Calculated properties

(100)-oriented Al1 F4 K1 surface in I-4m2, 11.0 Å thin film
functional: HSE06@PBE
electron affinity: 2.34 eV

Bi2 In1 Sb1 Te6, nanosheet
functional: DFT (LDA)
remark: doubtful
electron affinity: 4.99 eV

ZrTiO4 in P2/c, (001) surface, 7.6 Å film
functional: DFT-PBEsol
electron affinity: 3.70 eV

Ga2Al2P3As in Cm, (010) surface, 7.8 Å film
functional: HSE06@PBE
electron affinity: 3.62 eV

(010)-oriented Mg1 S3 Se1 Zn3 surface in Cm, 5.8 Å thin film
functional: TPSS
electron affinity: 3.12 eV

(110)-oriented ordered Mg$_{0.75}$Zn$_{0.25}$O surface in P4/mmm, 4.2 Å thin film
functional: DFT-PBEsol
electron affinity: 2.58 eV

(11-20)-oriented In3 P2 Sb1 surface in P3m1, 4.3 Å thin film
functional: DFT-PBEsol
electron affinity: 3.64 eV

B1 N1, nanosheet
functional: PBE+D4
electron affinity: 1.12 eV

Mo1 S5 Se1 W2, Bi replacing S (site 4 of 5) in a sheet, site fraction 1/15
functional: DFT-PBE
remark: doubtful
electron affinity: 5.47 eV

(010)-oriented ordered Sn$_{0.5}$Ge$_{0.5}$O$_2$ surface in P2$_1$/c, 9.4 Å thin film
functional: DFT-PBE
electron affinity: 6.48 eV

(010)-oriented O4 Ta1 Y1 surface in P2$_1$/c, 4.9 Å thin film
functional: DFT-PBEsol
electron affinity: 3.31 eV

(11-20)-oriented ordered InP$_{0.5}$As$_{0.5}$ surface in R3m, 8.5 Å thin film
functional: DFT-PBEsol
electron affinity: 4.03 eV

wurtzite AlN in P63mc, (10-10) surface, 16.1 Å film
functional: HSE06@PBE
electron affinity: 2.47 eV
measured: AlN (wurtzite, P63mc): electron affinity = 1.9 eV (298 K)

GeSi5 in Imm2, (100) surface, 7.8 Å film, hydrogen-capped
functional: HSE06@PBE
electron affinity: 3.20 eV

(010)-oriented Si2 Sn1 surface in Imm2, H-capped slab of thickness 6.2 Å
functional: DFT-PBEsol
electron affinity: 3.79 eV

(110)-oriented Se4 Sn1 Ti1 surface in Imma, 7.8 Å thin film
functional: DFT-PBEsol
electron affinity: 5.47 eV

Bi1 Ge1 Sb1 Te4 in R3m, nanosheet, 2 monolayers
functional: DFT (r2SCAN)
remark: doubtful
electron affinity: 4.09 eV

SnGe2S3 in P3m1, (11-20) surface, 5.8 Å film
functional: DFT-PBEsol
electron affinity: 4.03 eV

VCrBr5Cl, sheet
functional: MS2
remark: doubtful
electron affinity: 5.12 eV

(100)-oriented Al2 As1 B1 P2 surface in Imm2, 7.3 Å thin film
functional: DFT (r2SCAN)
electron affinity: 4.54 eV

LaSH in P4/nmm, (100) surface, 8.1 Å film
functional: revPBE+D3(BJ)
electron affinity: 2.60 eV

(11-20)-oriented α-NaFeO$_2$ surface, 9.2 Å thin film
functional: DFT (r2SCAN)
remark: not the ground state
electron affinity: 2.98 eV

(11-20)-oriented trigonal LiNbO$_3$ surface, 10.3 Å thin film
functional: DFT-PBEsol
electron affinity: 3.87 eV
measured: LiNbO3 (R3c): electron affinity = 1.5 eV

(11-20)-oriented Al1 Ga1 In1 P3 surface in P3m1, 7.9 Å thin film
functional: r2SCAN+D3(BJ)-ATM
electron affinity: 4.02 eV

(11-20)-oriented Ba1 Cu1 P1 surface in P6$_3$/mmc, 8.5 Å thin film
functional: DFT-PBE
electron affinity: 2.37 eV

As1 P1 in C2, nanosheet, 1-layer
functional: PBE+rVV10L
electron affinity: 3.97 eV

In1 Te1 in P6$_3$/mmc, nanosheet, 1-layer
functional: PBE+D3(BJ)
electron affinity: 3.80 eV

(001)-oriented Ruddlesden-Popper Ba$_2$PbO$_4$ surface, 19.9 Å thin film
functional: DFT-PBEsol
electron affinity: 2.71 eV

(110)-oriented cubic BAs surface, 21.9 Å thin film
functional: DFT-PBE
electron affinity: 4.79 eV

(0001)-oriented α-Rh$_2$O$_3$ surface, 14.0 Å thin film
functional: r2SCAN+D3(BJ)
electron affinity: 4.36 eV

Au2 Mg1 S4 Si1 in Pmn2$_1$, nanosheet, 1-layer
functional: HSE06@PBE
remark: doubtful: the step to a band edge, which was taken from another method's bands, may not hold here
electron affinity: 3.05 eV

ordered SnS$_{0.5}$Se$_{0.5}$ in Pmc2$_1$, nanosheet, 2 monolayers
functional: rev-vdW-DF2
remark: doubtful
electron affinity: 3.72 eV